First-principles data

r²SCAN predicts that Hf3Ni2Au3 (P-62m) has a perceptual lightness L* of 73, a CIELAB a* of 4, a CIE 1976 b* coordinate of 2 and a C*ab of 4.
r²SCAN gives Sc2MgAg2Au2In (P-4m2) a perceptual lightness L* of 74, a CIELAB a* of 6, a CIE 1976 b* coordinate of 7 and a C*ab of 9.